Calculated properties

At the HSEsol level, Ag3P11 (space group Cm) shows a calculated smallest direct gap of 1.824 eV.
At the HSE06 level, In2AlN3 (space group P63mc) shows a calculated smallest direct gap of 1.526 eV.
According to PBEsol, K2PbSe2O8 (space group R-3m) (under biaxial strain of -2.4% in the (11-20) plane, other dimensions fixed) has a calculated smallest direct gap of 4.013 eV.
According to HSE06, AlBN2 (space group Pmn21) has a calculated smallest direct gap of 6.017 eV.
According to evGW0@r2SCAN, Zr2TiGeO8 (space group C222) has a calculated smallest direct gap of 5.369 eV.
According to HSE06, Mg6ZrTe8 (space group Fm-3m) has a calculated smallest direct gap of 0.850 eV.
According to HSE06, beta-beryllium oxide (under uniaxial strain of +2% in the [110] direction) has a calculated smallest direct gap of 9.075 eV, an energy relative to the unstrained cell of 3.161 meV/atom and a uniaxial stress, positive in tension of 7.165 GPa. Experimentally, unstrained BeO (P63mc) has a band gap of 10.59 eV (ground-state structure, not zinc-blende).
At the HSE06 level, magnesium selenate (MgSeO4) (space group I-4) shows a calculated smallest direct gap of 6.301 eV.
According to PBEsol0, Sr2HfSnO6 (space group C2/m) has a calculated smallest direct gap of 6.593 eV.
At the DD-RSH-CAM level, RbNaTeCl6 (space group P312) (under uniaxial strain of -1.2% in the [1-100] direction) shows a calculated smallest direct gap of 5.513 eV.
According to HSE06, In2AlP2As (space group I-4m2) (external pressure of 1 GPa) has a calculated smallest direct gap of 1.815 eV.
At the optB88-vdW level, zirconium germanate (ZrGeO4) (space group I41/amd) ((001) plane strained biaxially by -1%) shows a calculated smallest direct gap of 3.805 eV.
According to HSE06, ordered Mg0.75Hg0.25S (space group P-43m) (under uniaxial strain of -0.75% in the [001] direction) has a calculated smallest direct gap of 2.864 eV.
According to revTPSS, ScIn2S4Br (space group C2/m) (on the lattice of ScBi2S4Br) has a calculated smallest direct gap of 0.546 eV.
At the HSE06 level, magnesium cyanamide (MgCN2) (space group R-3m) (under uniaxial strain of -3% in the [11-20] direction) shows a calculated smallest direct gap of 5.973 eV.
According to AM05, MgTeO4 (space group I-4) (keeping the MgSeO4 lattice) has a calculated smallest direct gap of 3.374 eV.
At the r²SCAN level, ordered In0.5Al0.5N (space group P3m1) (external pressure of 5 GPa) shows a calculated smallest direct gap of 1.459 eV. In experiments on In0.5Al0.5N (alloy, wurtzite, P63mc), the optical gap is 2.56 eV (film, sputtered on sapphire, degenerate n-type 10^20-10^21 cm-3, Burstein-Moss shifted).
According to PBEsol, B2AsSb (space group R3m) (under uniaxial strain of -3% in the [1-100] direction) (remark: doubtful: the gap is so narrow that the bands may be crossed or inverted) has a calculated smallest direct gap of 1.355 eV.
According to r2SCANh, FrRbAg2Te2 (space group P-3m1) has a calculated smallest direct gap of 1.366 eV.
At the HSE06 level, In2AsPSe6Te2 (space group P1) shows a calculated smallest direct gap of 1.480 eV.
At the HSE06 level, MgPbF6 (space group R-3) (keeping the CdPbF6 lattice) shows a calculated smallest direct gap of 5.077 eV.
At the HSE06 level, NaH3N3C3O3Cl (space group R3m) shows a calculated smallest direct gap of 6.405 eV.
According to HSE06, MgPb2S2Se (space group I4/mmm) has a calculated smallest direct gap of 1.787 eV and a median energy of the optical transitions of 4.361 eV.
At the HSE06 level, GeSi2 (space group P-3m1) ((0001) plane strained biaxially by -3%) shows a calculated smallest direct gap of 2.230 eV.
According to r²SCAN, Ag2BiGaSe4 (space group I-4) has a calculated smallest direct gap of 1.797 eV.
At the DSH level, KCdTlCl6 (space group P312) shows a calculated smallest direct gap of 5.684 eV.
At the AM05 level, SrGeAs2O8 (space group C2/m) (keeping the SrGeP2O8 lattice) shows a calculated smallest direct gap of 3.362 eV.
According to HSE06, orthorhombic perovskite lanthanum gallate (under +4.5% shear between [001] and [010]) has a calculated smallest direct gap of 5.510 eV, an energy relative to the unstrained cell of 7.740 meV/atom and a shear stress of 4.657 GPa. As measured, unstrained LaGaO3 (orthorhombic perovskite, Pnma) has a band gap of 4.4 eV.
According to B3PW91, LaLi2InO4 (space group P-3m1) has a calculated smallest direct gap of 3.708 eV.
At the HSE06 level, Sr2IBr3 (space group P-4m2) shows a calculated smallest direct gap of 4.888 eV and a hole mass (harmonic mean over directions) of 0.778 m_e.
According to mBJ, ordered Cs0.75Rb0.25Au (space group Pm-3m) has a calculated smallest direct gap of 2.363 eV.
At the TM level, Cu2CdSiSe4 (space group Pmn21) (uniaxially strained by +3% along [010], zero transverse strain) shows a calculated smallest direct gap of 0.492 eV.